HSE06 gives tin substituting for gallium together with added hydrogen near the amorphous Al2O3/amorphous InGa3Zn2O8 interface (0.7 Å into the a-InGa3Zn2O8 from interface 1) (remark: one site in one model; its depth differs with its charge; not checked against measurements) a detachment energy of hydrogen as a free atom, with the charge state staying at +1 of 2.27 eV.